Compound, Symmetry, Case, Theory, Calculated band gap [eV], experimental value
wurtzite AlP, P63mc, "(10-10) surface, 6.7 Å film", AM05, 1.78, "bulk AlP (cubic, F-43m): band gap = 2.42 eV"